HSE gives a Si_Ge center (site 2 of 7) in Sn₅Ge₇ (No. 8) (14.3% Si-doped) a D(E) averaged from about 0.4 eV below to about 0.4 eV above EF of 0.031 states/eV per atom.
r²SCAN predicts that Cu substituting for Ag in La2AgBi (P4/mmm) (1 in 8) has a D(E) averaged from about 0.4 eV below to about 0.4 eV above EF of 0.839 states/eV per atom.